Simulation summary

Ge4MoW in Cmmm by HSE → density of states within about 0.2 eV of the Fermi energy 0.074 states/eV per atom
VSe in P63/mmc, -2.4% biaxial strain in the (10-10) plane by DFT-LDA (remark: not the ground state) → density of states within about 0.2 eV of the Fermi energy 1.044 states/eV per atom, mean Fermi speed 2.261 10⁵ m/s, degree of spin polarisation around EF 61.74 %, maximum local spin moment 2.603 μB